PET-MAD-S 1.6 (machine-learned potential) gives Zr2N2O in P21/m (under biaxial strain of +3% in the (001) plane, other dimensions fixed) an energy relative to the unstrained cell of 33.00 meV/atom and a mean in-plane stress, positive in tension of 12.89 GPa.

DFT-LDA gives InTaCl8 in P2 (remark: doubtful) a hole mass (harmonic mean over directions) of 3.275 m_e.